First-principles data

HSE06 (relaxed in HSE06) predicts that oxygen interstitial defect in a-Ga-Zn-O, Ga/Zn = 1/5 (at a site where it rests at charge 0 as a peroxide ion, with O bonded to Zn at 1.93 Å, Zn at 2.08 Å, and O bonded to Zn at 1.94 Å, Zn at 1.98 Å) (remark: a learned potential made the glass; not checked against measurements, and a related check on crystals missed; one site in one model; includes a lasting rearrangement of the glass; a lower form of another sort isn't counted) has a transition level ε(2-/-) measured from the VBM of 0.53 eV.
HSE06 gives substitutional tantalum on the magnesium site (Ta(Mg)) in MgAl2O4 spinel (remark: spin-orbit coupling matters here, and is left out; less sure for a partly filled d or f shell; a charge may not be stable; the host's gap may be too narrow) a transition level ε(2-/-) measured from the VBM of 7.13 eV and a transition level ε(2-/-) measured down from the CBM of 0.05 eV.
G0W0@r2SCAN + r2SCAN relaxation energies gives substitutional vanadium on the germanium site in alpha-quartz GeO2 (P3_121, No. 152) (remark: less sure for a partly filled d or f shell; the host's gap may be too narrow; not converged with the cell's size; not checked against measurements) a transition level ε(0/+) measured from the VBM of 4.05 eV.
r2SCAN with HSE06 band edges predicts that substitutional iridium on the lead site (Ir(Pb)) in Pb2ZrTiO6 (R3m, No. 160) (on the 3a site with 9 O neighbours at a mean 2.77 Å) (remark: a lower state may be missing; spin-orbit coupling matters here, and is left out; less sure for a partly filled d or f shell; the host's gap is unsure) has a transition level ε(2+/4+) measured from the VBM of 0.83 eV, a transition level ε(2+/4+) measured down from the CBM of 3.05 eV, an acceptor ionization energy (-/0) of 1.80 eV and a transition level ε(-/0) measured down from the CBM of 2.07 eV.
G0W0@r2SCAN + r2SCAN relaxation energies predicts that substitutional bismuth on the beryllium site (Bi(Be)) in wurtzite BeO (P6_3mc, No. 186) (remark: spin-orbit coupling matters here, and is left out; an unsure finite-size correction; the host's gap may be too narrow; not converged with the cell's size; not checked against measurements) has a transition level ε(2+/3+) measured from the VBM of 1.65 eV, a transition level ε(+/2+) measured from the VBM of 2.63 eV and a transition level ε(3-/2-) measured from the VBM of 8.81 eV.
DD-RSH-CAM gives the boron interstitial (B(i)) in ordered In0.25Al0.75P (P-43m, No. 215) (an ordered alloy) (remark: a lower state may be missing; this method missed its lab check) a transition level ε(+/3+) measured from the VBM of 0.55 eV and a transition level ε(+/3+) measured down from the CBM of 2.00 eV.
HISS gives P on C's site next to interstitial C in 4H-SiC (P63mc) (on the quasi-cubic site of C, net spin 1 μB at charge +2 and 0 μB at charge +1, in a metastable form at charge +1) (remark: the pair isn't bound at some charges; this method missed its lab check) a transition level ε(+/2+) measured from the VBM of 1.49 eV and a transition level ε(+/2+) measured down from the CBM of 2.19 eV.
DD-PBE0 on r2SCAN geometries predicts that an isolated Mg atom dissolved interstitially in a-C:H (H atomic fraction 36%) (mean over cells' lowest sites) (remark: not checked against measurements; the glass is a bond-switching model; charge or spin leaves the guest in some cells) has a transition level ε(+/2+) measured from the VBM of 0.44 eV and a transition level ε(0/+) measured from the VBM of 1.51 eV.
HISS gives a complex of the hydrogen interstitial and substitutional calcium on the aluminum site (H(i)–Ca(Al)) in w-AlN (net spin 1 μB at charge -1 and 0 μB at charge -2) (remark: one charge is never the lowest (negative U); the pair isn't bound at some charges; this method missed its lab check) a transition level ε(2-/-) measured from the VBM of 3.21 eV and a transition level ε(2-/-) measured down from the CBM of 3.41 eV.
HSE06 predicts that a vacancy of O next to a vacancy of Zr in HfZrO4 (Pc) (on the O site with 2 Hf + 1 Zr neighbours at a mean 2.11 Å, net spin 1 μB at charge +1 and 0 μB at charge 0, in a metastable form at charge 0) has a transition level ε(0/+) measured from the VBM of 1.57 eV and a donor ionization energy (0/+) of 4.05 eV.
DD-RSH-CAM gives substitutional iron on the yttrium site (Fe(Y)) in C-type Y2O3 (on the 8a site with 6 O neighbours at a mean 2.28 Å) (remark: less sure for a partly filled d or f shell; a charge may not be stable; the host's gap may be too wide; this method missed its lab check) a transition level ε(+/2+) measured from the VBM of 1.58 eV, a transition level ε(+/2+) measured down from the CBM of 5.50 eV, a transition level ε(0/+) measured from the VBM of 1.74 eV and a donor ionization energy (0/+) of 5.34 eV.
DD-r2SCAN gives a complex of the hydrogen interstitial and substitutional beryllium on the boron site (H(i)–Be(B)) in BN (F-43m, No. 216) (in its lowest form at each charge) (remark: the pair may not be bound; not checked against measurements) a transition level ε(2-/0) measured from the VBM of 5.44 eV, a pressure coefficient of ε(0/-2) − EV of 9 meV/GPa and a pressure derivative of the (0/-2) level depth below the conduction-band minimum of -5 meV/GPa.
HSE06 predicts that the cobalt interstitial (Co(i)) in Aurivillius-phase SrBi2Ta2O9 (Cmc2_1, No. 36) (remark: a lower state may be missing; less sure for a partly filled d or f shell; an unsure finite-size correction; the host's gap is unsure; this method missed its lab check) has a transition level ε(4+/5+) measured from the VBM of 0.38 eV and a transition level ε(4+/5+) measured down from the CBM of 3.37 eV.
DD-RSH-CAM predicts that substitutional boron on the oxygen site (B(O)) in Si2ON2 (Cmc2_1, No. 36) (remark: the host's gap may be too wide) has a transition level ε(3-/2-) measured from the VBM of 7.25 eV and a transition level ε(3-/2-) measured down from the CBM of 0.88 eV.
r2SCAN+rVV10 predicts that substitutional defect W_Te in an unsupported 2H-MoTe2 sheet one monolayer thick (remark: such values missed their lab check) has an acceptor ionization energy (-/0) of 0.89 eV, a transition level ε(-/0) measured down from the CBM of 0.28 eV, a vacuum-aligned ε(0/-1) of -4.19 eV, a transition level ε(2-/-) measured from the VBM of 1.66 eV, a transition level ε(2-/-) measured down from the CBM of -0.49 eV and a vacuum-aligned ε(-1/-2) of -3.42 eV.
DD-r2SCAN gives B on Si's site next to N on O's site in alpha-quartz SiO2 (P3221) (in its lowest form at each charge) (remark: the spin is unsure; not checked against measurements) an acceptor ionization energy (-/0) of 5.23 eV, a pressure coefficient of ε(0/-1) − EV of -27 meV/GPa and a pressure derivative of the (0/-1) level depth below the conduction-band minimum of 156 meV/GPa.
r²SCAN gives a complex of the carbon interstitial and a substitutional zinc dopant (C(i)–Zn(Si)) in diamond cubic Si (net spin 1 μB at charge -1 and 0 μB at charge -2, in a metastable form at charge -1) (remark: the same atoms are lower as another defect; this method missed its lab check) a transition level ε(2-/-) measured from the VBM of 0.77 eV and a transition level ε(2-/-) measured down from the CBM of 0.00 eV.
DD-RSH-CAM predicts that Gd on Zn's site in MgZnSe2 (P-4m2) (an ordered alloy) (remark: the carriers may be the host's own; this method missed its lab check; 4f levels left out) has a transition level ε(-/+) measured from the VBM of 3.60 eV and a transition level ε(-/+) measured down from the CBM of 0.15 eV.
DD-RSH-CAM gives the zinc interstitial (Zn(i)) in ordered AlSb0.5As0.5 (P-4m2, No. 115) (an ordered alloy) (remark: a lower state may be missing; spin-orbit coupling matters here, and is left out; this method missed its lab check) a transition level ε(+/2+) measured from the VBM of 0.43 eV, a transition level ε(+/2+) measured down from the CBM of 0.99 eV, a transition level ε(0/+) measured from the VBM of 0.97 eV and a donor ionization energy (0/+) of 0.45 eV.
r2SCAN with HSE06 band edges predicts that substitutional iridium on the yttrium site (Ir(Y)) in YAG (Y3Al5O12) (Ia-3d, No. 230) (remark: spin-orbit coupling matters here, and is left out; less sure for a partly filled d or f shell; the host's gap may be too narrow) has a transition level ε(+/2+) measured from the VBM of 1.63 eV, a transition level ε(+/2+) measured down from the CBM of 4.62 eV, a transition level ε(0/+) measured from the VBM of 2.84 eV, a donor ionization energy (0/+) of 3.41 eV, an acceptor ionization energy (-/0) of 3.79 eV and a transition level ε(-/0) measured down from the CBM of 2.46 eV.
r²SCAN gives an interstitial Au atom in amorphous hydrogenated silicon carbonitride, a-SiCN:H, containing 39 at.% H (mean over cells' lowest sites) (remark: not checked against measurements; the glass is a bond-switching model) a transition level ε(-/+) measured from the VBM of 1.45 eV.
r2SCAN with HSE06 band edges gives substitutional gold on the aluminum site (Au(Al)) in ordered AlSb0.125As0.875 (F-43m, No. 216) (an ordered alloy, on the 16e site with 3 As + 1 Sb neighbours at a mean 2.49 Å) (remark: spin-orbit coupling matters here, and is left out; less sure for a partly filled d or f shell) an acceptor ionization energy (-/0) of 0.69 eV and a transition level ε(-/0) measured down from the CBM of 0.96 eV.
DD-RSH-CAM gives substitutional cerium on the silicon site (Ce(Si)) in zincblende Ge0.5Si0.5 (remark: not converged with the cell's size; less sure for a partly filled d or f shell; a charge may not be stable; not checked against measurements) a transition level ε(0/+) measured from the VBM of 0.45 eV, a donor ionization energy (0/+) of 0.56 eV, an acceptor ionization energy (-/0) of 0.47 eV and a transition level ε(-/0) measured down from the CBM of 0.53 eV.
r²SCAN gives a complex of the copper interstitial and substitutional zirconium on the hafnium site (Cu(i)–Zr(Hf)) in monoclinic HfO2 (in its lowest form at each charge) (remark: not checked against measurements) a transition level ε(+/2+) measured from the VBM of 1.71 eV, a pressure coefficient of ε(+2/+1) − EV of -6 meV/GPa and a pressure derivative of the (+2/+1) level depth below the conduction-band minimum of 12 meV/GPa.
r2SCAN with HSE06 band edges predicts that vanadium (V, which isn't a vacancy) on Al's site in zinc-blende AlP (F-43m) (remark: less sure for a partly filled d or f shell; a charge may not be stable; this method missed its lab check) has an acceptor ionization energy (-/0) of 2.21 eV and a transition level ε(-/0) measured down from the CBM of 0.07 eV.
HISS predicts that substitutional gold on the gallium site (Au(Ga)) in monoclinic Ga2O3 (on the Ga site with 6 O neighbours at a mean 2.00 Å, net spin 0 μB at charge +2 and 1 μB at charge +1) (remark: this method missed its lab check) has a transition level ε(+/2+) measured from the VBM of 1.86 eV and a transition level ε(+/2+) measured down from the CBM of 3.53 eV.
PBEsol on r2SCAN geometries predicts that an extra Au atom in fluorosilicate glass (SiOF) with 7% F (mean over cells' lowest sites) (remark: not checked against measurements; the glass is a bond-switching model; charge or spin leaves the guest in some cells; an electronic state is unsure; inside a band) has a transition level ε(2+/3+) measured from the VBM of -1.58 eV.
r2SCAN with HSE06 band edges predicts that substitutional iridium on the strontium site (Ir(Sr)) in cubic perovskite SrTiO3 (remark: spin-orbit coupling matters here, and is left out; less sure for a partly filled d or f shell; a charge may not be stable; the host's gap is unsure) has a transition level ε(2+/3+) measured from the VBM of 1.35 eV, a transition level ε(2+/3+) measured down from the CBM of 1.98 eV, a transition level ε(+/2+) measured from the VBM of 1.51 eV and a transition level ε(+/2+) measured down from the CBM of 1.82 eV.
r²SCAN gives a complex of substitutional zirconium on the aluminum site and substitutional silicon on the aluminum site (Zr(Al)–Si(Al)) in alpha-Al2O3 (R-3c, No. 167) (in its lowest form at each charge) (remark: the pair may not be bound; its two charges lie on unlike sites or axes; not checked against measurements) a transition level ε(0/2+) measured from the VBM of 4.61 eV, a pressure coefficient of ε(+2/0) − EV of 26 meV/GPa and a pressure derivative of the (+2/0) level depth below the conduction-band minimum of 23 meV/GPa.
HSE06 predicts that Co-for-Pd substitution in suspended single-layer penta-PdS2 (remark: such values missed their lab check) has a transition level ε(0/+) measured from the VBM of -0.25 eV, a donor ionization energy (0/+) of 2.44 eV, a vacuum-aligned ε(+1/0) of -6.46 eV, an acceptor ionization energy (-/0) of 2.39 eV, a transition level ε(-/0) measured down from the CBM of -0.21 eV and a vacuum-aligned ε(0/-1) of -3.81 eV.
r2SCAN with HSE06 band edges predicts that substitutional cadmium on the indium site (Cd(In)) in ordered In0.5Al0.5P (P-4m2, No. 115) (remark: may be too deep; only probably shallow; this method missed its lab check) has an acceptor ionization energy (-/0) of 0.14 eV and a transition level ε(-/0) measured down from the CBM of 2.12 eV.
r2SCAN with HSE06 band edges gives the silicon interstitial (Si(i)) in ordered Mg0.125Zn0.875Se (F-43m, No. 216) (an ordered alloy) (remark: a lower state may be missing; a charge may not be stable; the host's gap may be too narrow) an acceptor ionization energy (-/0) of 2.41 eV and a transition level ε(-/0) measured down from the CBM of 0.09 eV.